First-principles data

formula & space group & method & result \\
\hline
Hf2VC3 & Immm & GGA-PBEsol & average distance from V to its 6 nearest neighbors 2.194 Å \\
Hf4Zr6AlVN12 & C2 & GGA-PBEsol & average distance from V to its 6 nearest neighbors 2.198 Å; average distance from Al to its 6 nearest neighbors 2.112 Å \\
ZrV2C3 & Immm & GGA-PBEsol & average distance from V to its 6 nearest neighbors 2.133 Å \\